Simulation summary

We ran vdW-DF-cx on a film with its surfaces parallel to the (010) planes of Sr2Zn3O5 (about 8 Å thick (on the ordered crystal's own axes), with Mg for the outermost Zn) and found that its EA is 2.12 eV.
When the (100) surface of Rh3Al in I4/mmm (3.8 Å film) is calculated with GGA-PBEsol, the mean density of states in a window of roughly ±0.2 eV centred on EF is 1.519 states/eV per atom.
We ran r²SCAN on a neutral Ge vacancy (site 6 of 7) in tetragonal Ge13C in I-4m2 (28-atom cell) and found that its mean density of states in a window of roughly ±0.4 eV centred on EF is 0.203 states/eV per atom.
We ran r²SCAN on trigonal PdNi5(10-10) in P-3m1 (4.4 Å film) and found that its mean NN distance is 2.394 Å, its distance between the top and bottom atomic planes of the slab is 3.422 Å and its min. internuclear distance is 2.351 Å.
When cubic PtSbTe in P213 is calculated with r²SCAN, the average volume per atom is 24.0 A^3/atom.
We ran HISS+SOC on trigonal HgAlSCl(11-20) in P3m1 (3.6 Å film) (remark: doubtful: it includes the strain energy of another functional's geometry) and found that its surface energy is 0.15 J/m2.
We ran MACE-MPA-0 (machine-learned potential) on a neutral Zn-on-Bi antisite in La2CoZnBi in P4/mmm (30-atom cell, from the pure elements) and found that its formation energy is 1.90 eV.
When orthorhombic CsUAuTe3(1 1 0) in Cmcm (8.4 Å film) is calculated with PET-OMat-S (machine-learned potential), the surface energy is 0.29 J/m2.
We ran PBEsol+DMFT on the (11-20) surface of MnNiSn in P63/mmc (4.3 Å film) and found that its maximum PM-phase persistent d-shell moment is 3.720 μB and its maximum instantaneous local moment of a d shell is 3.829 μB.
When tetragonal Sc4CSeS2 in I4/mmm is calculated with PET-OMat-S (machine-learned potential) (remark: doubtful: the cell and its end members may not have kept one structure), the E_mix (ref. Sc4CS3 and Sc4CSe3, both I4/mmm) is 4.679 meV atom⁻¹.
When Mo substituting for W in TiWP2 in P-3m1 (1 in 9) is calculated with GAM (remark: doubtful: it relaxed to a cell whose proportions differ from the given one's by over 8%), the energy of substitution is -0.35 eV.
We ran r2SCAN+D3(BJ)-ATM on a nanosheet of monoclinic CaOCl in C2/m (2 layers) (remark: doubtful) and found that its electron effective mass is 0.85 m0.